Simulation summary

Compound  System  Theory  Remark  Result
amorphous indium gallium zinc oxide with an atomic ratio of In:Ga:Zn = 2:3:1  O atom (neighbours Ga at 1.88 Å (which has 5 O), Zn at 1.90 Å (4 O), In at 2.27 Å (5 O), Zn at 2.28 Å (5 O)), melt-quench model no. 1, without defects  r2SCAN ΔSCF  not checked against measurements; a learned potential made the glass  XPS chemical shift ΔEb of the O 1s level relative to its mean in the defect-free film -0.10 eV
bare RuAl(110) surface  O atom (in CO; bonded to C) of reacted Cr(CO)6 (split into C5CrO5 (on Al and Ru) and CO (on Al and Ru)), adsorbed at an areal density of 1.00/nm²  RPBE ΔSCF on r2SCAN+rVV10 geometries  not checked against measurements; other products may be lower  O 1s XPS chemical shift referenced to O bonded to C in the free Cr(CO)₆ molecule after addition of the adsorbate-free surface's work function -4.36 eV